{"formula": "Fe₂NiIr", "sg": "Pmmm", "xc": "r²SCAN", "maximum ρλ over the transport axes [×10⁻¹⁶ Ω m²]": 32.4}
{"formula": "Au₂SnBi", "sg": "Pm", "xc": "r²SCAN", "maximum ρλ over the transport axes [×10⁻¹⁶ Ω m²]": 11.6}
{"formula": "YSc2Au", "sg": "Immm", "xc": "r²SCAN", "maximum ρλ over the transport axes [×10⁻¹⁶ Ω m²]": 19.8}
{"formula": "K₄NaPa₃Se₈", "sg": "R3̄m", "xc": "r2SCAN+rVV10", "maximum ρλ over the transport axes [×10⁻¹⁶ Ω m²]": 765, "transport spin polarization [%]": 100}
{"formula": "YAu₆Sn", "sg": "C2/m", "xc": "r²SCAN", "maximum ρλ over the transport axes [×10⁻¹⁶ Ω m²]": 27.3}
{"formula": "Sc₃Ir₂Au", "sg": "P4/mmm", "xc": "r²SCAN", "maximum ρλ over the transport axes [×10⁻¹⁶ Ω m²]": 19.5}
{"formula": "YAg₅Ga₇", "sg": "Imm2", "xc": "r²SCAN", "maximum ρλ over the transport axes [×10⁻¹⁶ Ω m²]": 18.7}
{"formula": "Y₃RuSi₃", "sg": "Pnma", "xc": "r²SCAN", "maximum ρλ over the transport axes [×10⁻¹⁶ Ω m²]": 80.4}
{"formula": "Sc2AgSn4", "sg": "I4/mmm", "xc": "r²SCAN", "maximum ρλ over the transport axes [×10⁻¹⁶ Ω m²]": 17.0}
{"formula": "BiInS₂", "sg": "P2", "xc": "r2SCAN+rVV10", "maximum ρλ over the transport axes [×10⁻¹⁶ Ω m²]": 909}
{"formula": "La₂MgIr₄Ge₃", "sg": "P4̄m2", "xc": "r²SCAN", "maximum ρλ over the transport axes [×10⁻¹⁶ Ω m²]": 18.1}
{"formula": "HfTi₆In₅", "sg": "Immm", "xc": "r²SCAN", "maximum ρλ over the transport axes [×10⁻¹⁶ Ω m²]": 40.1}
{"formula": "Ta₂CoNiIr₂Zn₂", "sg": "P4̄m2", "xc": "r²SCAN", "maximum ρλ over the transport axes [×10⁻¹⁶ Ω m²]": 16.3}
{"formula": "TaMo₃", "sg": "Immm", "xc": "r²SCAN", "maximum ρλ over the transport axes [×10⁻¹⁶ Ω m²]": 10.5}
{"formula": "ZrNiIr₂", "sg": "P4/mmm", "xc": "r²SCAN", "maximum ρλ over the transport axes [×10⁻¹⁶ Ω m²]": 11.7}
{"formula": "Li₂IrSi₃", "sg": "P6₃/mmc", "xc": "r²SCAN", "maximum ρλ over the transport axes [×10⁻¹⁶ Ω m²]": 19.6}
{"formula": "Ca₆Cu₂Sn₇", "sg": "C2/m", "xc": "r²SCAN", "maximum ρλ over the transport axes [×10⁻¹⁶ Ω m²]": 280}
{"formula": "Co₃NiGa₄", "sg": "P4/mmm", "xc": "r²SCAN", "maximum ρλ over the transport axes [×10⁻¹⁶ Ω m²]": 15.3}
{"formula": "YFe3", "sg": "R-3m", "xc": "r²SCAN", "maximum ρλ over the transport axes [×10⁻¹⁶ Ω m²]": 29.8, "transport spin polarization [%]": 67}
{"formula": "Ca2MgZn5", "sg": "Cmcm", "xc": "r²SCAN", "maximum ρλ over the transport axes [×10⁻¹⁶ Ω m²]": 22.1}
{"formula": "Zr₂AlSi₃", "sg": "Amm2", "xc": "r²SCAN", "maximum ρλ over the transport axes [×10⁻¹⁶ Ω m²]": 36.6}
{"formula": "Fe₂Co₃", "sg": "R3̄m", "xc": "r²SCAN", "maximum ρλ over the transport axes [×10⁻¹⁶ Ω m²]": 8.30, "transport spin polarization [%]": 64}
{"formula": "LaZr₃", "sg": "P4/mmm", "xc": "r²SCAN", "maximum ρλ over the transport axes [×10⁻¹⁶ Ω m²]": 14.9}
{"formula": "Ti₆CoAl₂", "sg": "P6̄2m", "xc": "r²SCAN", "maximum ρλ over the transport axes [×10⁻¹⁶ Ω m²]": 24.7, "transport spin polarization [%]": -6}
{"formula": "Pd₁₅AlSn₄", "sg": "P4/mmm", "xc": "r²SCAN", "maximum ρλ over the transport axes [×10⁻¹⁶ Ω m²]": 29.0}
{"formula": "SrIrPdAl₂", "sg": "P4/nmm", "xc": "r²SCAN", "maximum ρλ over the transport axes [×10⁻¹⁶ Ω m²]": 23.3}
{"formula": "Rh₁₀GeAs₄", "sg": "R3̄m", "xc": "r²SCAN", "maximum ρλ over the transport axes [×10⁻¹⁶ Ω m²]": 11.6}
{"formula": "Y₈Ge₅S", "sg": "I4̄", "xc": "r²SCAN", "maximum ρλ over the transport axes [×10⁻¹⁶ Ω m²]": 45.6, "transport spin polarization [%]": 89}
{"formula": "Pd₁₂Au₆In", "sg": "R3̄", "xc": "r²SCAN", "maximum ρλ over the transport axes [×10⁻¹⁶ Ω m²]": 21.2}
{"formula": "Cr₂AlC MAX phase", "xc": "r²SCAN", "maximum ρλ over the transport axes [×10⁻¹⁶ Ω m²]": 54.7}
{"formula": "TbCrB₄", "sg": "Pbam", "xc": "r²SCAN", "maximum ρλ over the transport axes [×10⁻¹⁶ Ω m²]": 260}
{"formula": "AuInSb2", "sg": "P2/m", "xc": "r2SCAN+rVV10", "maximum ρλ over the transport axes [×10⁻¹⁶ Ω m²]": 21.8}